Calculated properties

Within r²SCAN, the potassium barium gold hydride KBaAu2H6 in No. 15 is found to have a heat of formation of -0.30 eV per atom.